{"formula": "rhombohedral germanium(II) telluride", "case": "uniaxially strained by +1% along [1-100], zero transverse strain", "xc": "LDA", "E_strained − E_unstrained [meV atom⁻¹]": 0.884, "applied uniaxial stress (σ > 0 for tension) [GPa]": 1.065}
{"formula": "BAl₂N₃", "sg": "Cc", "case": "(100) plane strained biaxially by -1%", "xc": "PBEsol", "volume per atom [Å3/atom]": 9}
{"formula": "Na₂Mg₂AsSb", "sg": "P4mm", "xc": "PBEsol+D3", "volume per atom [Å3/atom]": 24}
{"formula": "HgMg₂S₂Se", "sg": "R3m", "xc": "r2SCAN+D3(BJ)-ATM", "volume per atom [Å3/atom]": 25}
{"formula": "LaCuAl6", "sg": "P4/mmm", "xc": "PBEsol", "stiffness matrix element C33 [GPa]": 150.9, "stiffness matrix element C44 [GPa]": 55.01, "ν_VRH": 0.271, "speed of sound (longitudinal, polycrystalline) [km s⁻¹]": 5.945, "S-wave velocity of the polycrystalline material [km s⁻¹]": 3.330, "θD from elastic constants [K]": 414.1}
{"formula": "LaTi2Ir2", "sg": "Fmmm", "xc": "optPBE-vdW", "volume per atom [Å3/atom]": 20}
{"formula": "CaMnSi₂O₆", "sg": "R-3", "case": "-3% uniaxial strain parallel to [11-20]", "xc": "r2SCAN+rVV10", "highest spin magnetic moment among all atomic sites [μ_B]": 4.394, "E_strained − E_unstrained [meV atom⁻¹]": 4.085, "applied uniaxial stress (σ > 0 for tension) [GPa]": -3.432}
{"formula": "MgCu₂Se₂", "sg": "P-3m1", "xc": "LDA", "orientationally averaged effective hole mass (harmonic average) [m0]": 0.581}
{"formula": "DyCu₄In", "sg": "F-43m", "xc": "WC", "remark": "doubtful: differences from other cells or methods may come from unequal k-meshes, smearings or other settings", "near-Fermi-level density of states (DOS, window half-width ≈ 0.2 eV) [states/eV per atom]": 2.978, "DOS spin polarization near EF [%]": -96.24}
{"formula": "Se2Br", "sg": "C2/m", "xc": "rVV10", "computed lowest direct bandgap [eV]": 0.588}
{"formula": "LaPt₂Al₂", "sg": "P4/mmm", "case": "at the lattice parameters of LaPt₂Zn₂", "xc": "PBEsol+SOC", "computed band gap [eV]": 0.0}
{"formula": "PdSnSb₂", "sg": "Cmmm", "xc": "r2SCAN", "lowest optical phonon frequency at Γ (imaginary shown as negative) [cm⁻¹]": 56.35}
{"formula": "PtCd2In", "sg": "P4/mmm", "xc": "PBEsol", "volume per atom [Å3/atom]": 19}
{"formula": "monoclinic ZrO2", "sg": "P21/c", "xc": "HSE06+BSE", "Eb^exc of the direct-exciton ground state [eV]": 0.572, "energy of the first bright exciton [eV]": 4.681, "real part of the complex refractive index at 589 nm with excitonic effects": 2.236, "lab value": "refractive index 2.2 (baddeleyite, at 589 nm)"}
{"formula": "Ga₂Al₂As₃Sb", "sg": "C2", "case": "biaxially strained by -3% in the (001) plane, cell otherwise fixed", "xc": "HSE06", "mean NN distance [Å]": 2.433, "shortest Sb–neighbor distance in the first coordination shell [Å]": 2.560, "distance from antimony to the furthest atom in its first coordination sphere [Å]": 2.587}
{"formula": "SbGaSSe2", "sg": "R3m", "xc": "r2SCAN", "remark": "doubtful", "average electronic part of the relative permittivity": 9.614, "zero-frequency electronic refractive index (directional average)": 3.101}